| compound | symmetry | theory | remark | conduction-band effective mass [m_0] |
|---|---|---|---|---|
| Mg2Cd2Hg2Te5S | C2 | r²SCAN | - | 0.10 |
| Mg2SiGePSb3 | P1 | r²SCAN+D3(BJ) | - | 0.38 |
| Fr3OBr | P63/mmc | r²SCAN+D3(BJ)-ATM | - | 0.29 |
| C4CdN8Zn3 | #166 | r²SCAN | - | 0.66 |
| Cd2MgSe6Zn3 | #1 | r²SCAN | - | 0.13 |
| Cu2InBSe4 | I-4 | PBEsol | - | 0.08 |
| F2La2OSe | #166 | r²SCAN+rVV10 | - | 1.41 |
| Cl5Rb2STa | #107 | r²SCAN | doubtful | 1.78 |